Simulation summary

Zn substituting for Co at the coincidence interface of Si-terminated CoSi2(111) with β-Si3N4(0001), one solute atom per 0.49 nm², matched at 4:1 surface cells, rotated by 0°, Si3N4 strained by -1.2% and -1.2% | RPBE (remark: not checked against measurements; an idealized interface, with no sites tried inside the Si3N4; depends on the coverage, as the cell is narrow) | min E_seg vs. substitutional solute in bulk CoSi₂ (E_seg < 0: segregation favored): -0.83 eV